{"formula": "GeSeTe", "sg": "P21/m", "xc": "r2SCAN+rVV10", "calculated band gap [eV]": 0.00}
{"formula": "HfGeO4", "sg": "I41/amd", "xc": "HSE12s", "calculated band gap [eV]": 6.71}